First-principles data

compound; symmetry; method; light transmittance τv of a 10 nm layer [%]; width of the hyperbolic frequency range [eV]; mean imaginary dielectric constant ε₂ due to interband transitions at wavelengths of 800 to 2500 nm
rhombohedral Ca₂RhP; R3m; r²SCAN+rVV10; 62; 0.36; 25